DFT results

transition-state theory on r2SCAN+rVV10 predicts that Hf(NO3)4 adsorbed on a-MoO3 with 4.1 OH/nm² (Mo native oxide model) (1.46 nm² cell) (remark: not checked against measurements; one patch of a glass that a learned potential made) has an activation energy of non-dissociative desorption at 250 °C (Arrhenius) of 1.15 eV, a log10 of the attempt frequency for molecular desorption in s⁻¹ at 250 °C of 19.7, a lg(k_des/s⁻¹), molecular desorption, T = 150 °C of 5.9, a lg(k_des/s⁻¹), molecular desorption, T = 250 °C of 8.6, a lg(k_des/s⁻¹), molecular desorption, T = 350 °C of 10.4 and a lg(k_des/s⁻¹), molecular desorption, T = 450 °C of 11.6.
transition-state theory on r2SCAN+rVV10 gives pyrrole adsorbed on methylated a-SiO2 representing SiOCH, with surface densities of 2.8 nm⁻² for Si-CH3 and 1.4 nm⁻² for OH (1.45 nm² cell) (remark: not checked against measurements; one patch of a glass that a learned potential made; the slab may have a lower form) an activation energy of non-dissociative desorption at 250 °C (Arrhenius) of 0.58 eV, a log10 of the attempt frequency for molecular desorption in s⁻¹ at 250 °C of 16.1, a lg(k_des/s⁻¹), molecular desorption, T = 150 °C of 9.2, a lg(k_des/s⁻¹), molecular desorption, T = 250 °C of 10.6, a lg(k_des/s⁻¹), molecular desorption, T = 350 °C of 11.5 and a lg(k_des/s⁻¹), molecular desorption, T = 450 °C of 12.1.
transition-state theory on r2SCAN+rVV10 predicts that GaCl3 adsorbed on a full inhibitor layer of (dimethylamino)trimethylsilane (bound by SiMe3(NMe2) + H* → SiC3H9* + C2H7N; 2.7 per nm²), less one molecule per cell, on a-Al2O3 (7.2 OH/nm²) (1.11 nm² cell) (remark: not checked against measurements; one patch of a glass that a learned potential made; the slab has a lower form; with estimated vibrations) has an activation energy of non-dissociative desorption at 250 °C (Arrhenius) of 2.08 eV, a log10 of the attempt frequency for molecular desorption in s⁻¹ at 250 °C of 18.5, a lg(k_des/s⁻¹), molecular desorption, T = 150 °C of -6.3, a lg(k_des/s⁻¹), molecular desorption, T = 250 °C of -1.5 and a lg(k_des/s⁻¹), molecular desorption, T = 350 °C of 1.7.
transition-state theory on optB88-vdW//r2SCAN+rVV10 gives WCl5 adsorbed on a full inhibitor layer of butanethiol (bound by BuSH → C4H9S* + ½ H2; 5.6 per nm²), less one molecule per cell, on bare TiN(100) slab (1.78 nm² cell) (remark: not checked against measurements; its electronic state is in doubt; the reference layer relaxed to a lower form; with estimated vibrations) an activation energy of non-dissociative desorption at 400 °C (Arrhenius) of 0.79 eV, a lg(k_des/s⁻¹), molecular desorption, T = 250 °C of 9.3, a lg(k_des/s⁻¹), molecular desorption, T = 400 °C of 11.1 and a lg(k_des/s⁻¹), molecular desorption, T = 550 °C of 12.1.